Computed values

crystal & system & method & remark & result \\
\hline
sudburyite (PdSb) & structure optimized with r2SCAN & LAK & - & mean Fermi velocity 10.0 ×10⁵ m/s \\
gaseous TaF(NH2) & name: amidofluorotantalum & ωB97M-V without VV10//ωB97X-D3(BJ) & a ground state's spin is unsure & dipole moment 2.82 D \\
isolated neutral Li–Al atom pair & lowest state found, V(r)/(Z_1Z_2e²/4πε_0r) & scalar-relativistic r2SCAN & not checked against measurements & screening function (1.2 Å apart) 0.0176; screening function (1.3 Å apart) 0.0141; screening function (1.4 Å apart) 0.0111; screening function (1.5 Å apart) 0.00849; screening function (1.6 Å apart) 0.00627; screening function (1.8 Å apart) 0.00283 \\
reaction CHCHCHCCH* → CHCHCCH* + CH* on Si-terminated IrSi(011) (axes b < a < c) & - & RPBE//rev-vdW-DF2 & - & activation barrier from the adsorbed reactant 1.53 eV \\
atomic C adsorbate on the RuAl(100) surface with Al termination & - & r2SCAN+rVV10//rev-vdW-DF2 & the same calculation in rev-vdW-DF2 missed its lab check & formation energy (against CH4(g) and H2(g)) 2.88 eV \\
the gas-phase ion-pair formation e⁻ + W(CO)3 → W(CO)2⁻ + CO⁺ + e⁻ & - & CCSD(T)//ωB97X-D3(BJ) & not checked against measurements & thermochemical threshold energy at 0 K 14.98 eV \\
5-atom nickel nucleus on the clean GaN(10$\bar{1}$0) surface & lowest-energy 2D structure, lying flat & r2SCAN+rVV10 & - & shortest Ni-Ni distance within the cluster 2.29 Å; shortest distance to a surface N atom 1.85 Å; net Bader charge on the cluster 0.76 e; net Hirshfeld spin moment on the cluster 3.9 μB; adhesion energy against the free cluster frozen in this shape (positive if bound) 10.42 eV \\
a-InGaZnO$_4$ (cooling rate 3 K/ps) & O atom (bonded to 2 Ga and 2 Zn at 1.93 to 2.06 Å), defect-free, melt-quenched sample 4 & r2SCAN with semicore states & such values missed their lab check; a learned potential made the glass & quadrupole coupling C_Q of ¹⁷O 3.12 MHz \\